Calculated properties

Calculations on Sr₂ZrRuO₆ [P4/mmm] with PBEsol (remark: not the ground state) yield a net magnetization of 0.1 μB/atom.
Calculations on CrWFe₂Ga₄Ge₄ [I-42m] with r2SCAN yield a net magnetization of 0.5 μB/atom.
Calculations on PbSrFeBiO₆ [F-43m] (pressure: 9 GPa) with r2SCAN (remark: not the ground state) yield a net magnetization of 0.5 μB/atom.
Experimentally, MnNi2Sb (Fm-3m) has a saturation moment per atom of 0.825 μB. With LDA, we obtain for Heusler MnNi₂Sb a net magnetization of 0.9 μB/atom.
With rSCAN, we obtain for a 2D form of CrPS₄ a net magnetization of 0.5 μB/atom.
With RPBE, we obtain for Hf2Ta3CrC6 [Cm] a net magnetization of 0.2 μB/atom.
With r2SCAN, we obtain for V₂S₅ [Cmmm] (relaxed from Cmmm) a net magnetization of 0.0 μB/atom.
As measured, Ni (Fm-3m) has a saturation moment per atom of 0.6 μB (fcc). With PBE, we obtain for fcc Ni a net magnetization of 0.6 μB/atom.